DFT results

| Formula | Space group | System | Theory | Distance from the Al atom to its nearest neighbour, S (charge +3) [Å] |
|---|---|---|---|---|
| galena (PbS) | Fm-3m | interstitial Al | DD-RSH-CAM | 2.26 |